Computed values

We ran RPBE//rev-vdW-DF2 on RuO4 (g) + 4 HCHO (g) = Ru (s) + 4 CO2 (g) + 4 H2 (g) (remark: this method missed its lab check, putting depositions too far uphill) and found that its electronic energy of reaction is -7.38 eV, its Gibbs reaction energy at 200 °C, all gases at 1 bar each is -9.17 eV, its Gibbs reaction energy at 300 °C, all gases at 1 bar each is -9.46 eV and its Gibbs reaction energy at 400 °C, all gases at 1 bar each is -9.76 eV.
We ran rev-vdW-DF2 on the reaction CH3CN* → CH2CN* + H* on Mo(110) and found that its C–H distance in the transition state, breaking bond is 1.61 Å, its magnitude of the imaginary vibrational wavenumber at the saddle point, slab kept rigid is 1029 cm-1, its net charge on the adsorbate at the saddle point (Bader partitioning) is -1.42 e and its ZPE correction to the forward barrier is -0.17 eV.
When the gas-phase dissociative electron attachment e⁻ + ZnCl2(NMe3) → ZnCl(NMe3) + Cl⁻ is calculated with ωB97M-V//ωB97X-D3(BJ) (remark: not checked against measurements), the Eth (thermochemical, 0 K) is 1.12 eV.
We ran PBEsol on Hf0.5Zr0.5O2 (polar orthorhombic Pca2₁) doped with Sc on 6.25% of the cation sublattice and charge-balanced by vacancies on 1.56% of O sites ((111) film at +3% biaxial strain, one quasi-random Hf15Zr15Sc2O63 cell, uniform polarization reversal through the tetragonal structure) (remark: not checked against measurements) and found that its ΔE(reversed − initial), same dopant site occupancy is 7.1 meV per formula unit and its spontaneous polarization Ps (half the switched charge along c) is 40.6 μC cm⁻².
When Hf0.25Zr0.75O2:Ge (6.25 cat%) in the monoclinic P21/c phase (stress-free, one quasi-random Zr23Hf7Ge2O64 cell) is calculated with r²SCAN+rVV10 (remark: not checked against measurements), the shortest edge length of the pseudo-cubic unit cell is 5.116 Å, the middle pseudocubic lattice parameter is 5.143 Å and the long-axis lattice parameter of the pseudocubic cell is 5.340 Å.
We ran PBEsol on the band of the Si-O stretch of OH bonded to Si (mixed with the motion of the slab's own bonds; the higher in wavenumber of 2 such; one mode per cell) at the reacting site after the step O-SiH3* + H2O → O-SiH2(OH)* + H2 (earlier: SiH3(NiPr2) binds at O-H and loses NiPr2 as HNiPr2) on α-cristobalite SiO2(101) with 4.9 single silanols per nm² (1.6 nm² cell) (remark: not checked against measurements; the product may have lower forms; rough, from few k-points) and found that its infrared intensity per cell, sum of the two in-plane polarizations is 82 km/mol.
We ran RPBE//r²SCAN+rVV10 on the reaction BuCN → C5H8N* + H* (by C-H scission; BuCN = pentanenitrile) on bare W(110) (1.13 nm² cell) (remark: r2SCAN+rVV10 missed its lab check on barriers) and found that its surface reaction barrier starting from the adsorbed state is 1.05 eV and its transition-state level, with the zero of energy at the separated reactants is -1.20 eV.
When a P atom (bonded to 3 H, and to Ni of the surface) of intact adsorbed PH3 on bare, unpassivated (110) NiAl (coverage 1.08 per nm²) is calculated with r²SCAN ΔSCF on r²SCAN+rVV10 geometries (remark: its lab check passed, but had no case like this), the phosphorus 2p3/2 electron binding energy below the Fermi level after calibration against a single experimental peak is 130.94 eV.
When the gas-phase dissociative ionization e⁻ + ZnCl(hmds) → Zn(hmds)⁺ + Cl + 2 e⁻ (hmds: bis(trimethylsilyl)amido) is calculated with B2GP-PLYP-D3(BJ)//ωB97X-D3(BJ) (remark: not checked against measurements), the Eth (thermochemical, 0 K) is 11.91 eV.
When gaseous MoF2(OH)⁻ (triplet, anion of: difluoro(hydroxo)molybdenum) is calculated with ωB97X-D3(BJ) (remark: a ground state's spin is unsure), the zero point energy (ZPE) is 0.444 eV, the lowest harmonic frequency is 146 cm-1 and the maximum harmonic vibrational wavenumber is 3710 cm-1.
We ran r²SCAN on r²SCAN+rVV10 geometries on an unsupported (011) nanosheet comprising 8 cationic layers of m-ZrO2 (P21/c) (with 1 × (O replaced by 2 F) on each face per 38 Å² cell) (remark: not checked against measurements) and found that its E_surf (mean of both faces, relative to the crystal and free HF and H2O at 0 K) is 0.2 J m-2, its energy above the monoclinic bulk (space group P21/c), with HF and H2O referenced to the free molecules at 0 K is 62.9 meV per cation, its ΔE_rxn per O exchanged for 2 F (clean-slab reference, HF consumed, H2O formed, negative if favored) is -3.259 eV and its unsigned vacuum potential jump ΔV_vac between opposite faces is 0.00 eV.
We ran optB88-vdW//rev-vdW-DF2 on the reaction Co(Me-amd)2* → Co(CH3NC(CH3)NCH2)(Me-amd)* + H* on Co/Si-terminated CoSi(100) (Me-amd: N,N'-dimethylacetamidinate) (remark: this method puts whole depositions too far uphill) and found that its energy of reaction with all species adsorbed separately is 0.30 eV.
When the vapor-phase conversion of MoO2Br2 and SiH(CH3)3 into MoH(O)2Br and SiBr(CH3)3 by exchange of ligands is calculated with ωB97M-V//ωB97X-D3(BJ) (remark: not checked against measurements), the ΔH_rxn at 298 K is 13.4 kJ mol⁻¹, the free enthalpy of reaction ΔrG at 100 °C and 1 bar is 9.9 kJ mol⁻¹, the free enthalpy of reaction ΔrG at 200 °C and 1 bar is 8.6 kJ mol⁻¹, the free enthalpy of reaction ΔrG at 300 °C and 1 bar is 7.3 kJ mol⁻¹ and the free enthalpy of reaction ΔrG at 400 °C and 1 bar is 6.0 kJ mol⁻¹.
When an isolated neutral I–Au atom pair (lowest electronic state found, spin-unrestricted) is calculated with scalar-relativistic Hartree-Fock (remark: unlike r2SCAN's), the net unpaired electron count at an internuclear distance of 0.7 Å is 2 and the net unpaired electron count at an internuclear distance of 0.9 Å is 2.
When the surface step cyclo[C(CH2CH3)(SiH)CHCHCHCH]* → cyclo[C(CH2CH3)(Si)CHCHCHCH]* + H* on the Ru/Si-terminated CsCl-type RuSi(110) surface is calculated with RPBE//rev-vdW-DF2, the intrinsic activation energy of the surface step, from the adsorbed reactant is 0.71 eV.
We ran LAK on r²SCAN geometries on InAs (F-43m) with Zn on 3.7% of the In sites (6.6×10²⁰ cm⁻³) (periodic array of neutral dopants, at the undoped r2SCAN+rVV10 lattice, no spin-orbit coupling) (remark: not checked against measurements) and found that its hole–dopant coupling strength (RMS matrix element × cell volume, Δk = 0.60 Å⁻¹, 0.28 eV from the VBM) is 12 eV Å³.
We ran r²SCAN with semicore states on an O atom (bonded to 2 In and 2 Zn at 1.99 to 2.22 Å) in amorphous indium gallium zinc oxide with an atomic ratio of In:Ga:Zn = 5:1:6 (defect-free, quenched sample 4) (remark: such values missed their lab check; a learned potential made the glass) and found that its electric quadrupole coupling constant C_Q of the O-17 nucleus is 1.40 MHz.
When interstitial fluorine (F_{i}) diffusion in TiAl3 in I4/mmm, no. 139 is calculated with r²SCAN+rVV10 on rescaled r²SCAN geometries (remark: not checked against measurements), the migration barrier for 3D diffusion without ZPE correction is 0.69 eV and the 3D diffusion barrier with r2SCAN zero-point correction is 0.68 eV.
When gaseous RhF2(OH) (name: difluoro(hydroxo)rhodium) is calculated with ωB97M-V//ωB97X-D3(BJ), the Rh 4d contribution to the orbital from which the electron is removed in vertical ionisation is 72 %, the Rh 5s contribution to the orbital from which the electron is removed in vertical ionisation is 10 %, the O 2p contribution to the orbital from which the electron is removed in vertical ionisation is 9 %, the F 2p contribution to the orbital from which the electron is removed in vertical ionisation is 7 % and the root-mean-square radius of the orbital emptied on vertical ionisation is 1.2 Å.
We ran r²SCAN+rVV10 on a free-standing (110) film of 10 cation layers cut from rock salt (Fm-3m) MgO (2×2 cell, with 5 HF taken up on each face per 50 Å² cell) (remark: not checked against measurements) and found that its ⟨q_Bader⟩ of cations in cation layer 1 (surface layer = 1, average of both faces) is 1.69 e, its ⟨q_Bader⟩ of cations in cation layer 2 (surface layer = 1, average of both faces) is 1.67 e, its ⟨q_Bader⟩ of cations in cation layer 3 (surface layer = 1, average of both faces) is 1.67 e, its ⟨q_Bader⟩ of cations in cation layer 4 (surface layer = 1, average of both faces) is 1.67 e and its ⟨q_Bader⟩ of cations in cation layer 5 (surface layer = 1, average of both faces) is 1.67 e.
When the bound N–vacancy pair, with the vacancy on the Rh site, in RhAl in Pm-3m, no. 221 is calculated with r²SCAN+rVV10 on rescaled r²SCAN geometries (remark: not checked against measurements), the log10 of the vacancy-to-host-atom ratio at which half of the nitrogen is trapped at 100 °C is -33.4, the log10 of the vacancy-to-host-atom ratio at which half of the nitrogen is trapped at 400 °C is -18.6 and the log10 of the vacancy-to-host-atom ratio at which half of the nitrogen is trapped at 800 °C is -11.7.
We ran r²SCAN+rVV10 on a free-standing (100) film of 6 cation layers cut from polar orthorhombic (Pca21) HfO2 (polar axis c, with 1 NH3 taken up on each face per 25 Å² cell) (remark: the same calculation in HSE06 missed its lab check; sensitive to the arrangement of H; the k-mesh can miss a band edge) and found that its ionization energy (IE) from the bulk VBM to the higher of the two faces' vacuum levels is 6.74 eV and its ionisation potential from the bulk valence band maximum at the lower-vacuum-level face is 5.52 eV.
When solid Pb(C6H12NS2)2 (C6H12NS2 has SMILES CCN(C(=S)[S-])C(C)C) (molecular crystal, space group C2/c, 2 formula units per primitive cell) is calculated with PBE0-D4//rev-vdW-DF2 (remark: the same calculation in rev-vdW-DF2 missed its lab check on differences between like compounds), the sublimation energy excluding zero-point and thermal contributions is 161.6 kJ mol⁻¹, the ΔH_sub(298 K) estimated as ΔE_static − 2RT is 156.7 kJ mol⁻¹ and the D4 London dispersion contribution to the sublimation energy (no vibrations) is 158.0 kJ mol⁻¹.
When interstitial O at the coincidence interface of NiAl(110) with Si-terminated 3C-SiC(111) (one solute atom per 1.16 nm², matched at 10:14 surface cells, rotated by 10.9°, SiC strained by 1.4% and -0.6%) is calculated with PBEsol (remark: the same calculation in r2SCAN missed its lab check; an idealized interface, with no sites tried inside the SiC; includes a transfer of charge that parted faces wouldn't have), the ΔW_sep per solute atom (Rice-Wang), solute on the SiC fracture surface, negative for embrittlement is -0.51 eV.